formula, space group, method, result, measured
cubic LaCu4Ag, F-43m, DFT-r2SCAN, heat of formation -0.15 eV per atom, -
tetragonal PdAu5Bi4, I4, DFT-r2SCAN, absolute value of eQV_zz/h at the bismuth nucleus 138 MHz; highest pure quadrupole resonance frequency of bismuth 23.0 MHz, -
monoclinic Ba2SrAl2P4, C2/m, r2SCAN+rVV10, rigidity modulus 28.5 GPa; Young's modulus 71.2 GPa; Poisson's ratio 0.25; density ρ 3.84 g/cm^3; modulus of hydrostatic compression 45.8 GPa; universal elastic anisotropy index 0.62, -
InSe, C2/m, DFT-HSE06, calculated band gap 1.90 eV, InSe (phase not stated): band gap 1.2 eV